Calculated properties

Formula	Space group	Case	Method	Remark	Result
Ta2Sc7RbB16O2	P2/m, monoclinic	-	r2SCAN+rVV10	-	ΔH_f -1.2 eV/atom
Ir5Si4(110) slab	P21/m, monoclinic	-	r2SCAN	-	surface formation energy 2.0 J m-2
Ca3SiO5	Cm, monoclinic	-	r2SCAN+U ΔSCF, scaled to measurement	in a strongly distorted host	estimated E_abs (Ce³⁺, lowest 4f→5d) 2.93 eV
AlSc2Cu3O6	R-3c, rhombohedral	-	the study of doping limits (r2SCAN, against HSE06's band edges)	-	p-type pinning level E_pin − E_VBM -0.89 eV; CBM energy minus n-type Fermi-level pinning energy 2.21 eV
Ca2SeS	R-3m, rhombohedral	-	HSE06	-	theoretical band-gap energy 3.0 eV
CaMn2P4O14	P1, triclinic	-	r2SCAN+U	-	G 38 GPa; modulus of elasticity 95 GPa
MgBa2H6	R-3m, rhombohedral	-	HSE06	-	theoretical direct band gap 3.90 eV; theoretical band gap with SOC 3.90 eV
Ca2O3	P2/c, monoclinic	-	r2SCAN+rVV10	-	ΔH_f -2.6 eV/atom
HfRu2Si2	I4/mmm	(001) surface	r2SCAN	-	r2SCAN molecular adsorption energy of H2 -0.33 eV
CdY2Se4	Pnma, orthorhombic	-	r2SCAN+rVV10	-	volumetric mass density 5.11 g cm⁻³; signed distance to the hull of all other phases (positive above) 23 meV atom⁻¹; atomization energy per atom 4.73 eV/atom
Sr23ZnZr4O32	Cm	-	PBE0	-	total magnetic moment per atom 0.0 μ_B/atom
Ga2CuLiO4	Pc, monoclinic	no spin	HSE06	-	theoretical direct band gap 1.73 eV; volumetric mass density 5.00 g cm⁻³
Al2PtOsY2	Pmc21, orthorhombic	-	r2SCAN	-	G 38 GPa; modulus of elasticity 104 GPa
6H-perovskite Ru2ZnBa3O9	-	-	r2SCAN	-	bulk modulus B_0 121 GPa
AcS	Fm-3m	no spin	r2SCAN	-	volumetric mass density 7.59 g cm⁻³; atomization energy per atom 5.54 eV/atom; N(E_F) 0.535 per eV per atom
V2B5(0001) slab	R-3m, rhombohedral	-	r2SCAN	-	WF 6.5 eV
Ba3NiScSiO4	P4/nmm	-	r2SCAN+rVV10	-	volumetric mass density 5.52 g cm⁻³; signed distance to the hull of all other phases (positive above) 12 meV atom⁻¹; atomization energy per atom 5.77 eV/atom; N(E_F) 0.11 per eV per atom
CuNbWO6	P-421m	-	r2SCAN	-	ΔH_f -2.2 eV/atom
2H-VSe2	P63/mmc, hexagonal	-	rev-vdW-DF2	-	theoretical band-gap energy 0.0 eV
LaRbO2	R-3m, rhombohedral	-	r2SCAN	-	total magnetic moment per atom 0.0 μ_B/atom
Au6HfY(100) slab	P21/m, monoclinic	-	r2SCAN	-	WF 4.4 eV
Ti2K2Si2O	I4/mmm, tetragonal	-	r2SCAN	-	average volume per atom 25 Å³ per atom
Au2SiO3(001) slab	P41, tetragonal	-	r2SCAN	-	surface formation energy 0.6 J m-2
Rb4NaVWO4F8	Cm	-	r2SCAN+rVV10	-	ΔH_f -3.0 eV/atom
TcCuAsO7	P-1, triclinic	-	r2SCAN+U+rVV10	-	ΔH_f -1.3 eV/atom
CuPd2Li2	I4/mmm, tetragonal	-	r2SCAN	-	theoretical band-gap energy 0.0 eV
Fe2BaB2	I4/mmm, tetragonal	-	r2SCAN	-	average volume per atom 16 Å³ per atom
NaGe3P3	Pnma, orthorhombic	-	r2SCAN+rVV10	-	G 25 GPa; modulus of elasticity 61 GPa
SrO2	I4/mmm, tetragonal	-	r2SCAN	-	G 49 GPa; modulus of elasticity 124 GPa
Rh2Mg2Sr	I4/mmm, tetragonal	elements: metals	r2SCAN	-	lowest antisite pair formation energy 0.75 eV
Sc2CI2(01-11) slab	P-3m1, trigonal	-	r2SCAN+D4	-	surface formation energy 0.2 J m-2
V3Hf2Si(10-11) slab	P63/mmc, hexagonal	-	r2SCAN	-	surface formation energy 2.2 J m-2